S at the asymmetric 60° grain boundary (-9 3 4)/(-5 -1 20) in C11b MoSi2 (lowest-lying configuration found, 3.32 solute atoms nm⁻²) was studied in RPBE (remark: not checked against measurements; the solute changed the boundary's structure; counted from an added atom in the bulk, though it's lower there on a host's site; may not be converged with the cell's size; a lower structure may exist), where its segregation energy from an interstitial site in bulk MoSi2 (negative if bound) (mean per solute atom) equals -6.09 eV.